Simulation summary

compound  symmetry  case  functional  remark  surface energy [J/m²]  experiment
TiSnS4  Imma  (110) surface, 10.0 Å film  PET-OMAD-S (machine-learned potential)  -  0.4  -
4H-Ag  P63/mmc  (0001) surface, 16.9 Å film  PBEsol  -  1.2  Ag (Fm-3m): mean surface energy 1.14 J/m²
MgLiP  P6̄2m, hexagonal  (101̄0) surface, 22.7 Å film  PBE  -  0.9  -
TiMoN₂  P6̄m2, hexagonal  (112̄0) surface, 4.3 Å film  PBE  doubtful: it includes the strain energy of another functional's geometry  2.6  -
MoFe₂B₄  Immm, orthorhombic  (001) surface, 18.8 Å film  WC  doubtful: it includes the strain energy of another functional's geometry  2.8  -
TiNbGe₂Si₂  C2, monoclinic  (100) surface, 4.3 Å film  r²SCAN  doubtful: it includes the strain energy of another functional's geometry  1.5  -
Li₄Cu₂AgAl  R3̄m, rhombohedral  (112̄0) surface, 4.2 Å film  PET-OMat-S (machine-learned potential)  -  0.5  -
AgAl  R3̄m, rhombohedral  (112̄0) surface, 10.2 Å film  PET-OMAD-S (machine-learned potential)  -  1.2  -
Mg₂SnSiN₄  I4̄, tetragonal  (100) surface, 9.5 Å film  PBE  -  2.8  -
LuNbO₄  P2/c, monoclinic  (001) surface, 5.2 Å film  PBEsol  -  1.0  -
W2MoSi6  C222  (001) surface, 13.3 Å film  PBE  -  2.0  -
fluorite-type SrCl₂  Fm3̄m, cubic  (111) surface, 8.0 Å film  PET-OMat-S (machine-learned potential)  -  0.2  -